Simulation summary

We ran HSE12s+SOC on ScNb3C2P2 in P3m1 and found that its computed bandgap is 0.00 eV.